Within r²SCAN on HSE06 geometries, the Sc–vacancy complex (Sc_{Hf}–V_{O}) in baddeleyite-type hafnium dioxide (charge 0, spin 1/2, on the O site with 3 Hf at a mean 2.08 Å, about C1 symmetry, nucleus: Hf with 7 O at 2.05 to 2.25 Å, 3.38 Å from the atom with the most spin) (remark: hardly checked against measurements for such a metal; the orbital term is left out, and may be large; the isotropic part lacks core polarization) is found to have a ¹⁷⁷Hf isotropic hyperfine parameter a_iso of 16.0 MHz and a dipolar ¹⁷⁷Hf hyperfine coupling constant T (A∥ = a_iso + 2T) of 0.41 MHz.